First-principles data

| Compound | Symmetry | Functional | Calculated band gap [eV] |
|---|---|---|---|
| triclinic RbPoO₂(OH) | P-1 | DFT (r2SCAN) | 3.70 |
| La5ScMg4 | P4/mmm | DFT (r2SCAN) | 0.00 |
| monoclinic Rb₄N₂Cl₃ | C2/c | hybrid DFT (HSE06) | 1.87 |
| monoclinic RbHBrCl | Cm | r2SCAN+rVV10 | 5.22 |
| monoclinic Ca₂InBiSb | P2₁/m | hybrid DFT (HSE06) | 0.00 |
| monoclinic BaGeSe₃ | C2/m | r2SCAN+rVV10 | 1.60 |
| monoclinic Rb₂Cr₂TiSe₆ | C2/m | hybrid DFT (HSE06) | 1.24 |
| LaPd6Ga4 | P-6m2 | DFT (r2SCAN) | 0.00 |
| monoclinic BaYAgTe₃ | C2/m | hybrid DFT (HSE06) | 1.18 |
| monoclinic Cs₂MnRhS₄ | C2/c | hybrid DFT (HSE06) | 0.84 |
| monoclinic CuMnInTe₃ | Cm | hybrid DFT (HSE06) | 1.56 |
| tetragonal Y₂IrZnC | P4/mmm | DFT (r2SCAN) | 0.00 |